formula & symmetry & system & functional & lowest static phonon frequency in the supercell at 300 K (SCPH, r2SCAN-corrected potential) [1/cm] & static frequency of the softest cell-doubling mode at 300 K (SCPH, r2SCAN-corrected potential) [1/cm] & static frequency of the lowest-lying zone-centre optic mode at 300 K by SCPH with an interatomic potential corrected to the r2SCAN level [1/cm] & degree of anharmonicity at 300 K with zero-point vibrations included (SCPH, ML potential corrected to r2SCAN) & SCPH volume V at T = 300 K with an interatomic potential corrected to the r2SCAN level [Å^3/atom] & vibrational contribution to the free energy at 300 K by SCPH with an interatomic potential corrected to the r2SCAN level [meV per atom] \\
\hline
BaSr2(PO4)2 & R-3m & temperature: 300 & self-consistent phonons (a learned potential corrected by r²SCAN, on DFT's structure as the potential relaxed it when warm) & 61 & 61 & 83 & 0.20 & 13.59 & 47.5 \\